* orthorhombic strontium zinc oxide (001)/rhombohedral indium monoselenide (0001) junction: r²SCAN+rVV10 with HSE06 band edges band offset VBM(SrZnO2) − VBM(InSe) -0.283 eV, band offset CBM(SrZnO2) − CBM(InSe) 2.45 eV
* nickel(111)/monolayer bismuth telluride: r²SCAN+rVV10 with HSE06 band edges (remark: this method failed a lab check: a barrier's change between two contacts, against spectra) φBp 1.32 eV
* tetragonal TiGa3(101)/orthorhombic FeAl6(001) interface, fit 2: r²SCAN+rVV10 work of interfacial separation 2.83 J/m^2, shortest interatomic distance across the interface 2.34 Å, contact potential Vc -0.0190 eV
* hexagonal molybdenum ditelluride (0001) with a tetragonal tungsten disilicide (110) overlayer, fit 2: r²SCAN+rVV10 with HSE06 band edges (remark: this method failed a lab check: a barrier's change between two metals on one substrate) φBn 0.295 eV, φBp 0.914 eV
* tetragonal MgCdZn2S4 (I-42m, no. 121): DFT (r2SCAN) G-modulus 25 GPa, tensile modulus 68 GPa
* cubic sodium fluoride (100)/tetragonal tin(IV) fluoride (001) junction: r²SCAN+rVV10 with HSE06 band edges band offset VBM(NaF) − VBM(SnF4) 3.99 eV, band offset CBM(NaF) − CBM(SnF4) 7.29 eV
* tetragonal BaCu2O2(001)/cubic cobalt chromite (100) interface: r²SCAN+rVV10 shortest interatomic distance across the interface 1.82 Å, interface dipole barrier -2.22 eV
* monoclinic Be2Si2AsP3 (C2, no. 5): HSE06 with spin-orbit coupling where it matters, at 300 K n-type DOS effective mass md* at the HSE06 level 0.39 m0
* rhombohedral KYS2(0001)/cubic gallium arsenide (111)B junction, fit 2: r²SCAN+rVV10 with HSE06 band edges band offset VBM(KYS2) − VBM(GaAs) -1.39 eV, band offset CBM(KYS2) − CBM(GaAs) 0.558 eV
* cubic YPt3(100)/rhombohedral indium monoselenide (0001) interface: r²SCAN+rVV10 (remark: this method failed a lab check: work of separation) work of interfacial separation 1.16 J/m^2
* I-4 ZnIn2Se4(100) on Fd-3m ZnGa2O4(100): r²SCAN+rVV10 work of interfacial separation 1.17 J/m^2, shortest interatomic distance across the interface 1.94 Å
* Fd-3m ZnRh2O4(111) on Pnma BaCO3(001): r²SCAN+rVV10 work of interfacial separation 1.48 J/m^2, shortest interatomic distance across the interface 2.03 Å, interface dipole barrier 1.81 eV
* R-3m GeSb2Te4(0001) on P63mc ZnS(10-10) [4H polytype], fit 3: r²SCAN+rVV10 work of interfacial separation 0.265 J/m^2, shortest interatomic distance across the interface 2.82 Å, interface dipole barrier -0.523 eV
* orthorhombic Sr2PdO3(001)/zinc-blende boron nitride (110) junction: r²SCAN+rVV10 with HSE06 band edges band offset VBM(Sr2PdO3) − VBM(BN) 2.57 eV, band offset CBM(Sr2PdO3) − CBM(BN) -1.19 eV
* antimony telluride/molybdenum ditelluride heterobilayer: r²SCAN+rVV10 with HSE06 band edges (remark: this method failed a lab check: barrier for holes) band offset VBM(MoTe2) − VBM(Sb2Te3) 0.0681 eV
* cubic perovskite strontium manganite (111)/high-temperature hexagonal barium aluminate (0001) junction: r²SCAN+rVV10 with HSE06 band edges band offset VBM(SrMnO3) − VBM(BaAl2O4) 0.699 eV, band offset CBM(SrMnO3) − CBM(BaAl2O4) -2.98 eV